We ran r2SCAN ΔSCF on an In atom (with a share of the trapped electrons; neighbours O at 2.18, 2.19, 2.20 and 2.22 Å; nearest metal In at 2.85 Å; 2.13 Å from the defect) at an O vacancy holding one H (charge -1; as H on metal; the missing O was bonded to 2 In and 1 Ga; nearest metals In at 1.9 Å, Ga at 1.9 Å, In at 2.1 Å, Zn at 3.9 Å and Zn at 3.9 Å) in amorphous InGaZnO4 of low density (5.53 g/cm³) (remark: not checked against measurements; a learned potential made the glass; metals trap two of the electrons, and in HSE06 such forms are almost never as stable as charge +1; without the cell's charged background, about 0.2 eV higher per unit of positive charge) and found that its In 3d core-level shift (CLS) from the mean In binding energy in the pristine film is -0.43 eV.

We ran r2SCAN ΔSCF on an In atom (with a share of the trapped electrons; neighbours O at 2.24, 2.24, 2.26, 2.32 and 2.41 Å; nearest metal In at 3.04 Å; 1.75 Å from the defect) at an O vacancy (charge 0; the missing O was bonded to 3 In; nearest metals In at 1.5 Å, In at 1.8 Å, In at 3.0 Å, In at 3.6 Å and In at 3.7 Å) in In2O3 with an amorphous structure (remark: not checked against measurements; a learned potential made the glass) and found that its In 3d core-level shift (CLS) from the mean In binding energy in the pristine film is -0.10 eV.

When an In atom (with a share of the trapped electrons; neighbours O at 2.21, 2.27, 2.36 and 2.41 Å; nearest metal Zn at 2.82 Å; 1.48 Å from the defect) at an O vacancy (charge 0; the missing O was bonded to 1 In and 3 Zn; nearest metals In at 1.5 Å, Zn at 1.7 Å, Zn at 2.4 Å, Zn at 2.4 Å and In at 3.4 Å) in amorphous In-Zn oxide (In:Zn = 1:1) is calculated with r2SCAN ΔSCF (remark: not checked against measurements; a learned potential made the glass), the In 3d core-level shift (CLS) from the mean In binding energy in the pristine film is -0.13 eV.

When an In atom (neighbours O at 2.05, 2.06, 2.13 and 2.14 Å; H at 1.92 Å; nearest metal Zn at 3.06 Å; 1.92 Å from the defect) at an O vacancy holding two H (charge +2; as one H on metal and a hydroxyl; the missing O was bonded to 3 In; nearest metals In at 2.1 Å, In at 2.1 Å, In at 2.3 Å, In at 3.4 Å and In at 3.6 Å) in amorphous InZnO_x (In/Zn = 5/1) is calculated with LAK ΔSCF on r2SCAN geometries (remark: not checked against measurements; a learned potential made the glass; includes a lasting rearrangement of the glass; without the cell's charged background, about 0.2 eV higher per unit of positive charge), the In 3d core-level shift (CLS) from the mean In binding energy in the pristine film is 0.10 eV.

We ran r2SCAN ΔSCF on an In atom (with a share of the trapped electrons; neighbours O at 2.12, 2.12, 2.23, 2.33 and 2.64 Å; nearest metal In at 2.78 Å; 3.52 Å from the defect) at interstitial H (charge -1; as a hydroxyl; nearest metals Zn at 2.5 Å, Ga at 2.5 Å, Zn at 2.5 Å, In at 2.6 Å and In at 2.8 Å) in amorphous phase of In-Ga-Zn-O with 3:1:1 cation stoichiometry (remark: not checked against measurements; a learned potential made the glass; it may ionize in a larger cell; metals trap two of the electrons, and in HSE06 such forms are almost never as stable as charge +1; includes a lasting rearrangement of the glass; without the cell's charged background, about 0.2 eV higher per unit of positive charge) and found that its In 3d core-level shift (CLS) from the mean In binding energy in the pristine film is -0.46 eV.

We ran LAK ΔSCF on r2SCAN geometries on an In atom (with a share of the trapped electrons; neighbours O at 2.11, 2.11, 2.26 and 2.42 Å; nearest metal Ga at 2.74 Å; 1.66 Å from the defect) at an O vacancy holding one H (charge -1; as H on metal; the missing O was bonded to 3 In and 1 Ga; nearest metals Ga at 1.3 Å, In at 1.7 Å, In at 2.6 Å, In at 2.6 Å and In at 3.7 Å) in amorphous InGaO_x (In/Ga = 3/1) (remark: not checked against measurements; a learned potential made the glass; metals trap two of the electrons, and in HSE06 such forms are almost never as stable as charge +1; without the cell's charged background, about 0.2 eV higher per unit of positive charge) and found that its In 3d core-level shift (CLS) from the mean In binding energy in the pristine film is -0.65 eV.

When an In atom (neighbours O at 2.12, 2.12, 2.15, 2.30, 2.33 and 2.42 Å; nearest metal In at 3.18 Å; 2.7 Å from the defect) at interstitial H (charge +1; as a hydroxyl; nearest metals In at 2.6 Å, Zn at 2.6 Å, In at 2.7 Å, In at 2.8 Å and Ga at 3.2 Å) in amorphous phase of In-Ga-Zn-O with 4:1:1 cation stoichiometry is calculated with LAK ΔSCF on r2SCAN geometries (remark: not checked against measurements; a learned potential made the glass; without the cell's charged background, about 0.2 eV higher per unit of positive charge), the In 3d core-level shift (CLS) from the mean In binding energy in the pristine film is 0.58 eV.

When an In atom (with a share of the trapped electrons; neighbours O at 2.16, 2.21, 2.22 and 2.34 Å; nearest metal In at 2.83 Å; 3.59 Å from the defect) at interstitial H (charge -1; as a hydroxyl; nearest metals Zn at 2.3 Å, In at 2.6 Å, In at 2.7 Å, In at 3.0 Å and In at 3.0 Å) in amorphous phase of In-Ga-Zn-O with 2:1:1 cation stoichiometry is calculated with r2SCAN ΔSCF (remark: not checked against measurements; a learned potential made the glass; it may ionize in a larger cell; metals trap two of the electrons, and in HSE06 such forms are almost never as stable as charge +1; without the cell's charged background, about 0.2 eV higher per unit of positive charge), the In 3d core-level shift (CLS) from the mean In binding energy in the pristine film is -0.67 eV.

We ran HSE06 ΔSCF on r2SCAN geometries on a metal with a share of the trapped electrons at an O vacancy holding one H (charge -1; with two electrons trapped on metals) in amorphous In-Ga-Zn oxide (In:Ga:Zn = 5:1:6) (remark: not checked against measurements; a learned potential made the glass; without the cell's charged background, about 0.2 eV higher per unit of positive charge; most sites may ionize in a larger cell; some sites aren't minima in HSE06; some sites include a lasting rearrangement of the glass; most sites are probably less stable than at charge +1) and found that its average In 3d binding energy shift for 14 sites occupied by In, with respect to the In average in the defect-free film is -0.40 eV, its minimum In 3d core-level shift (CLS) across 14 In sites, referenced to the mean In binding energy in the defect-free film is -0.81 eV, its E_b(In 3d, highest of 14 In sites) − E_b(In 3d, defect-free film mean) is -0.05 eV, its average In 3d binding energy shift of the 4 In atoms coordinated by 3 O, with respect to the In average in the defect-free film is -0.31 eV, its site-averaged indium 3d core-electron binding energy shift (ΔCEBE) for the 4 sites bonded to 3 oxygen and 1 hydrogen atoms, relative to the indium mean in the defect-free film is -0.40 eV and its average In 3d binding energy shift of the 5 In atoms coordinated by 4 O, with respect to the In average in the defect-free film is -0.44 eV.